First-principles data

According to r2SCAN+rVV10, orthorhombic CuNb [Pmmn] has a formation energy from the elements of 0.12 eV atom⁻¹.

According to PBEsol, Sc5In6 [P4/mmm] has a formation energy from the elements of -0.45 eV atom⁻¹.

At the r²SCAN level, cubic Ru2Sr2O7 [Fd-3m] shows a formation energy from the elements of -1.89 eV atom⁻¹.

According to r²SCAN, Zr3N [P63/mmc] has a formation energy from the elements of -0.96 eV atom⁻¹.

At the r2SCANh level, monoclinic OsSbTe [P21/c] shows a formation energy from the elements of -0.19 eV atom⁻¹.

At the r²SCAN level, cubic AgCs [Pm-3m] shows a formation energy from the elements of 0.11 eV atom⁻¹.

At the r2SCAN+rVV10 level, rhombohedral Bi3SbSe6 [R-3m] shows a formation energy from the elements of -0.40 eV atom⁻¹.

According to BEEF-vdW, orthorhombic Ga4PdHo [Cmcm] has a formation energy from the elements of -0.53 eV atom⁻¹.

According to r²SCAN, Rh3Sn2 [P-3m1] has a formation energy from the elements of -0.35 eV atom⁻¹.

According to HSE06, Bi12SnO20 [I23] has a formation energy from the elements of -1.15 eV atom⁻¹.

According to r²SCAN, rhombohedral AlCo2Fe2 [R-3m] has a formation energy from the elements of -0.31 eV atom⁻¹.

At the r2SCANh level, orthorhombic Be15HgSe8S8 [Fmm2] shows a formation energy from the elements of -1.02 eV atom⁻¹.